Computed values

formula	symmetry	case	method	remark	result
*RuF5 + *AlCl3 → *AlCl3F + *RuF4 on the mixed Al/Ru-terminated RuAl(110) surface	-	-	harmonic transition-state theory on r2SCAN+rVV10//rev-vdW-DF2	the same calculation in rev-vdW-DF2 missed its lab check on barriers; the energy of spin polarization is rev-vdW-DF2's; the path may rise further; only an estimate, as no saddle converged; the slab's lower magnetic state isn't used; further bonds break past the saddle	log10(k_rev/s⁻¹) at 300 °C, per site at unit coverages 3.2
Nb3Al	Pm-3n	free-standing 0.59 nm diameter [100] nanowire, 8 atoms per repeat, as Al2Nb6, 300 K, current along the wire	r2SCAN meta-GGA	not checked against measurements; magnetic here, unlike the bulk, perhaps spuriously; functionals differ widely on its moments; another spin state competes	conductance in the ballistic limit 2.99 G₀; ballistic electrical conductance divided by cross-section area 0.854 ×10¹⁵ S/m²; area-normalized ballistic conductance relative to bulk 0.886; σ/σ_bulk in the constant relaxation time approximation with τ = τ_bulk 1.44; relative contribution of the majority spin channel to the total ballistic conductance 45 %
transition state of the gas-phase oxidative addition Pt(CH3)2(cod) + GeH4 → PtH(GeH3)(CH3)2(cod)	-	singlet path; cod: 1,5-cyclooctadiene	ωB97X-D3(BJ)	-	absolute value of the imaginary frequency 74 1/cm; Hirshfeld charge of the first reactant fragment 0.03 e
*MoOBr2 → *MoOBr + *Br on Mo5Si3(110) (Si-terminated)	-	-	optB88-vdW//rev-vdW-DF2	the same calculation in rev-vdW-DF2 missed its lab check	activation energy from the adsorbed reactant 0.93 eV
amorphous In-Ga-O with In:Ga = 1:5	-	O atom (bonded to 2 Ga at 1.78 to 1.79 Å), quenched, defect-free, sample ID 6	r2SCAN meta-GGA	such values missed their lab check; a learned potential made the glass	electric quadrupole coupling constant C_Q of the O-17 nucleus -4.86 MHz; quadrupolar asymmetry 0.86
β-Si3N4 (10-10) facet functionalized with NH2 at 4.5/nm² and NH at 4.5/nm²	-	surface Si atom (bonded to 3 N, and to O of the adsorbate; 1.8 Å below the adsorbate-free surface's top heavy atom) beside the adsorbed product of the step NH2* + HCOOH → O2CH* + NH3, adsorbed at a surface density of 0.76 × 10¹⁴ per cm²	HSE06 ΔSCF on r2SCAN+rVV10 geometries	its lab check passed, but had no case like this; the product may have lower forms	Si 2p3/2 BE (vs. E_vac of the adsorbate-free surface, one-point calibration to experiment) 106.31 eV; Si 2p3/2 relative binding energy (substrate line set to zero) 0.72 eV
OH-bearing amorphous InGaZnO4, rearranged	-	recoil ejection of In from the surface, kick along the outward normal to the In atom, which has 6 In-O bonds to the surface and lies 2.19 Å below the highest atom, 1.16 nm² cell at 0 K, one trajectory after a recoil of 10.3 eV, the departing fragment being the kicked atoms with any ligands that hung on them, less any that have broken away	r2SCAN molecular dynamics	may be off, as the trajectory didn't conserve energy well; a learned potential made the glass	sum of the atomic-sphere magnetic moments of the departing fragment at 13.3 fs 0.00 μ_B; sum of the atomic-sphere magnetic moments of the departing fragment at 26.8 fs 0.00 μ_B; sum of the atomic-sphere magnetic moments of the departing fragment at 41.8 fs 0.00 μ_B; sum of the atomic-sphere magnetic moments of the departing fragment at 59.8 fs 0.00 μ_B; sum of the atomic-sphere magnetic moments of the departing fragment at 83.8 fs 0.00 μ_B; sum of the atomic-sphere magnetic moments of the departing fragment at 116.8 fs 0.00 μ_B
clean Co(0001)	-	intact adsorbed 1,3-dimethylimidazol-2-ylidene, adsorbed at a surface density of 1.19 × 10¹⁴ per cm²	r2SCAN on r2SCAN+rVV10 geometries	-	work function after adsorption 2.86 eV
the reaction Zr(C2H5)Cp2Cl* + H* → ZrCp2Cl* + C2H6* on Al-terminated D023-ZrAl3(110)	-	-	harmonic transition-state theory on r2SCAN+rVV10//rev-vdW-DF2	the same calculation in rev-vdW-DF2 missed its lab check on barriers; a lower minimum lies just before the saddle	base-10 logarithm of the per-site forward rate constant in s⁻¹ at 200 °C and unit coverages 4.2; base-10 logarithm of the per-site forward rate constant in s⁻¹ at 300 °C and unit coverages 5.6; base-10 logarithm of the per-site forward rate constant in s⁻¹ at 400 °C and unit coverages 6.5
Pt(MeCp)Me3 adsorbed on bare Si(100), with buckled dimers (p(2×2))	-	not dissociated, surface concentration 0.85E14 cm-2	r2SCAN+rVV10	partly dissociated, with a bond stretched by over 18%; at best metastable, as a reacted form is lower in r2SCAN+rVV10	surface deformation energy 0.49 eV; distortion energy of the adsorbate, E_dist,ads 4.15 eV; interaction energy of the deformed adsorbate and surface -7.52 eV; Ec^nl contribution to E_ads -0.61 eV
monoclinic ZrO2	P21/c	La on Zr's site next to N on O's site, in its lowest form at each charge	HSE06 hybrid DFT	not checked against measurements	ΔV_rel (q = +3, EF = EV) 20.0 Å³; relaxation volume in charge state +3 with the Fermi level at the conduction band minimum 18.3 Å³
Si3H8* → SiH3SiHSiH3* + H* over Si-terminated tetragonal WSi2(112) in the presence of 9.6 CO per nm²	-	in-plane cell area 1.24 nm²	harmonic transition-state theory on RPBE//rev-vdW-DF2	the layer has a lower arrangement that the search missed; the surface itself rearranges; counts from the reactant's rearranged layer; the top may be too high, as its layer is in a higher form than the reactant's; the search may have missed a lower arrangement of the layer; may include a further rebuilding of the surface; the layer is metastable	log₁₀ of the reaction probability per gas-surface collision at 300 °C, without blocking by the layer -29.3
H-capped Ge(111) surface, one H per top-layer Ge atom	-	reaction Ge-H* + Si2Cl6 → Ge-Si(SiCl3)Cl2* + HCl (ligand exchange on a hydrogen-ended surface; SiCl3 = trichlorosilyl), A = 1.25 nm² per surface cell	transition-state theory on HSE06-D3(BJ)//r2SCAN+rVV10 with a ωB97M-V cluster correction	not checked against measurements	log10 of the gas-surface reaction rate in s⁻¹ per free site at a reactant gas pressure of 1 Torr and 100 °C -24.6; log10 of the gas-surface reaction rate in s⁻¹ per free site at a reactant gas pressure of 1 Torr and 200 °C -19.2; log10 of the gas-surface reaction rate in s⁻¹ per free site at a reactant gas pressure of 1 Torr and 300 °C -15.7; log10 of the gas-surface reaction rate in s⁻¹ per free site at a reactant gas pressure of 1 Torr and 400 °C -13.2; log10 of the rate constant in s⁻¹ from the adsorbed state at 100 °C -18.5; log10 of the rate constant in s⁻¹ from the adsorbed state at 200 °C -11.9
heavily silicon-doped AlAs (F-43m, 1.4×10²¹ dopant atoms/cm³ on 6.25% of the arsenic sites)	-	without spin-orbit coupling, periodic arrangement of neutral dopant atoms, undoped bulk r2SCAN cell dimensions	LAK on r2SCAN geometries	not checked against measurements	root-mean-square matrix element for hole scattering by dopants, multiplied by the cell volume, at wavevector transfer 0.78 Å⁻¹ and 0.18 eV from the band edge 120 eV Å³
Si–O bond cleavage by HF in the low-k organosilicate cluster model Si(CH3)(OH)2-OSiH3 in aqueous solution	-	no additional explicit H2O molecules, 1 mol/L etchant, associative route	LC-ωPBE-D3(BJ)/SMD//B3LYP-D4	this method missed its lab check	reactant-complex free energy at 25 °C, referenced to the free reactants 3.3 kJ mol⁻¹; relative Gibbs energy of TS1 (Si-F bond forming and H transfer, 25 °C, separated reactants taken as zero) 98.8 kJ mol⁻¹; Gibbs free energy of the intermediate (adduct) relative to the separated reactants at 25 °C 55.3 kJ mol⁻¹; free-energy change from the separated reactants to the second transition state (Si–O bond scission accompanied by hydrogen transfer) at 25 °C 95.1 kJ mol⁻¹; G_rel of the product complex (25 °C, reference: infinitely separated reactants) -8.4 kJ mol⁻¹
formation of NiCl* and Cl* from NiCl2* on the Al/Ni-terminated NiAl(110) slab with C2H5 preadsorbed at a surface density of 5.3 nm⁻²	-	in-plane cell area 0.94 nm²	rev-vdW-DF2	this method puts whole depositions too far uphill; the layer rearranges into a lower form than its reference; an adsorbed state may be short-lived; the layer has a lower arrangement that the search missed	reaction energy relative to isolated adsorbed species, without coadsorbate interactions -0.67 eV
gaseous thiophene	-	-	binary-encounter-Bethe (BEB) theory on G0W0 levels//ωB97X-D3(BJ)	this method missed its lab check	total electron ionization (EI) cross-section maximum 13.1 Å²
amorphous In-Ga oxide (In:Ga = 1:2)	-	In atom (bonded to 5 O at 2.06 to 2.32 Å), defect-free, quenched sample 3	HSE06 on r2SCAN geometries	such values missed their lab check, which had only other elements; a learned potential made the glass	¹¹⁵In C_Q -137 MHz
reaction Ir(C2H4)2(Cp)* + H* → Ir(C2H4)2* + CpH* on Ir(211)	-	-	rev-vdW-DF2	this method puts whole depositions too far uphill; an adsorbate's ring lies on the surface, and has nearly left its metal	reaction energy relative to isolated adsorbed species, without coadsorbate interactions -0.52 eV
gallium monoarsenide	-	iridium on the gallium site (Ir_Ga), net charge +1, 1 unpaired e⁻, 1E20 defects/cc, free-carrier scattering omitted	PBEsol (partly with r2SCAN force constants) + T-matrix and Boltzmann transport	the same calculation in r2SCAN missed its lab check on dopants that give free carriers; the defect's scattering is probably a little low; leaves out scattering by the defect's spin or reorientation; rough, as its electronic state depends on the k-points	mean defect scattering rate of 0.5 THz phonons 0.65 ns⁻¹; mean defect scattering rate of 1 THz phonons 40 ns⁻¹; mean defect scattering rate of 1.5 THz phonons 110 ns⁻¹; mean defect scattering rate of 2 THz phonons 65 ns⁻¹; mean defect scattering rate of 3 THz phonons 53 ns⁻¹; mean defect scattering rate of 4 THz phonons 52 ns⁻¹
α-aluminium oxide	-	zirconium–hydrogen defect pair (Zr_Al–H_i), charge +1, spin 1/2, about C1 symmetry, nucleus: Zr with 1 H at 1.93 Å and 6 O at 1.99 to 2.14 Å, part of the defect, 1.93 Å from the atom with the most spin	HSE06 hybrid DFT	this charge is never the stable one; the isotropic part lacks core polarization	axial hyperfine parameter b of ⁹¹Zr (defined by A∥ = a + 2b) -20.4 MHz
α-cristobalite SiO2(101) with a single-silanol surface concentration of 4.9 × 10¹⁴ cm⁻²	-	reaction O-H* + BF3 → O-BF2* + HF (first ligand exchange), in-plane supercell area of 1.63 nm²	transition-state theory on HSE06-D3(BJ)//r2SCAN+rVV10 with a CCSD(T) cluster correction	r2SCAN+rVV10 missed its lab check on barriers	log10 of the pseudo-first-order rate constant (s⁻¹) for reaction of a free site with the gas at 1 Torr and 100 °C -1.5; log10 of the pseudo-first-order rate constant (s⁻¹) for reaction of a free site with the gas at 1 Torr and 200 °C -1.1; log10 of the pseudo-first-order rate constant (s⁻¹) for reaction of a free site with the gas at 1 Torr and 300 °C -0.8; log10 of the pseudo-first-order rate constant (s⁻¹) for reaction of a free site with the gas at 1 Torr and 400 °C -0.6; log10 of the rate constant (s⁻¹) for reaction from the adsorbed state at 100 °C 2.5; log10 of the rate constant (s⁻¹) for reaction from the adsorbed state at 200 °C 4.5
aqueous cleavage of the Si-Sb bond of SiH2(OH)-SbH2 (a cluster model of antimony-doped silicon) by OH⁻ with N(CH3)4⁺	-	3 extra explicit H2O, [preassociated etchant] = 1 M, direct route, no adduct	LC-ωPBE-D3(BJ)/SMD//B3LYP-D4	this method missed its lab check	ΔG‡(25 °C, largest rise from reactants or any earlier minimum) 56.9 kJ mol⁻¹; log10 of the Eyring rate constant per bond (s⁻¹) at 25 °C and 1 M preassociated etchant 2.8
niobium diboride	P6/mmm	manganese on the boron site (Mn_B)	RPBE on r2SCAN geometries	not checked against measurements	solution energy of Mn relative to bulk Mn and bulk B 1.85 eV
the reaction Rh(C2H4)2(acac)* → Rh(C2H4)(acac)* + C2H4* on Rh(111) precovered with 10.2 H per nm²	-	1.57 nm² cell, acac: acetylacetonate	RPBE//rev-vdW-DF2	DFT didn't follow the whole path; the clean surface's value is doubtful; it binds differently on the clean surface	transition-state energy relative to that on the clean surface, both referenced to the gas phase 0.21 eV
wurtzite GaN	P63mc	S on N's site next to a vacancy of Ga, charge -1, C1 but nearly Cs symmetry, local vibrational mode: the highest of 4, in a phonon gap	r2SCAN meta-GGA	its lab check passed, but had no case like this	harmonic frequency ω 403 1/cm; harmonic vibrational wavenumber after ³²S → ³⁴S isotopic substitution at the S atom of the defect 399 1/cm
amorphous In-Ga-Zn oxide (In:Ga:Zn = 2:1:3)	-	O atom (bonded to 1 In and 3 Zn; 3.40 Å from the defect) at interstitial H (charge -1; as H on metal; nearest metals Zn at 1.7 Å, Ga at 1.8 Å, In at 2.6 Å, Ga at 3.0 Å and Zn at 3.0 Å)	r2SCAN meta-GGA	such values missed their lab check; a learned potential made the glass; usually not the lowest form at this charge	electric quadrupole coupling constant C_Q of the O-17 nucleus 2.12 MHz; quadrupolar asymmetry 0.15
aqueous species Mn(HNO3)(OH)(H2O)4²⁺	-	octahedral, quintet, ligand bound by 1 O, protonated at O; ligand, in any protonation state: nitrate	B3LYP-D4/C-PCM with no outer waters	-	distance from the most positive H to its bonded O atom 0.975 Å; zero-point vibrational energy 367.9 kJ mol⁻¹; CN of Mn 6
bare ZrN(100)	-	etch step CF4(g) → CF3 (on 2 Zr) + F (on 1 Zr) (CF4 breaking its C-F bond), 1.36 nm² cell	RPBE//r2SCAN+rVV10	not checked against measurements; its electronic state is in doubt	activation barrier relative to the adsorbed state 0.62 eV; relative energy of the transition state, with the separated reactants as zero 0.84 eV; reverse activation barrier, Ea,rev 3.71 eV; overall barrier (largest rise from any state to a later one) 0.84 eV
CoSi2	Fm-3m	free-standing 1.94 nm diameter [110] nanowire, 89 atoms per repeat, as Co30Si59	RPBE on rescaled r2SCAN geometries	this method missed its lab check on elements' work functions	electron work function 4.54 eV
rutile germanium oxide	P42/mnm	platinum on the germanium site (Pt_Ge), charge 0, atom: Ge with 6 O at 1.86 to 1.92 Å, 2.9 Å from the defect	r2SCAN meta-GGA	-	Ge Bader charge q (ground state) 2.59 e; Δq_Bader(Ge) relative to the pristine bulk 0.01 e
molybdenum monophosphide	P-6m2	beryllium interstitial defect (Be_i)	r2SCAN meta-GGA	not checked against measurements	E_sol(Be) vs. bulk Be 1.25 eV